GaAlNAs (P2221), -1% biaxial strain in the (010) plane; HSE06 hybrid DFT (remark: doubtful: the average over energy may be far from the value at the Fermi level itself, and can even change the other way); density of states within about 0.2 eV of the Fermi level: 0.081 states/eV per atom
FeGe₂ (iron digermanide) (Fmmm); HSE06 hybrid DFT; volume: 14.8 Å³ per atom